Simulation summary

According to PBEsol on HSE06 geometries, an osmium-for-gallium substitution in InGaZnO₄ in P2/m (Ga and Zn ordered in rows, charge 0, spin 3/2, about Cs symmetry, nucleus: Ga with 5 O at 1.92 to 2.00 Å, 3.19 Å from the atom with the most spin) (remark: the isotropic part lacks core polarization) has an A_iso(⁶⁹Ga) of -32.8 MHz and a b(⁶⁹Ga) (axial hf term, A∥ = a + 2b) of 0.36 MHz.

At the rev-vdW-DF2 level, the reaction MoI4* → MoI3* + I* on Si-terminated tetragonal MoSi2(112) precovered with 4.0 N(CH3)2 per nm² (1.24 nm² cell) (remark: the saddle has no imaginary mode on a rigid slab; the layer rearranges into a higher form than its reference, and a lower one may exist) shows a d_TS(Mo-I), breaking bond of 4.50 Å, a net Bader charge of the adsorbate at the transition state of -0.42 e and a zero-point energy contribution to the forward activation barrier of -0.01 eV.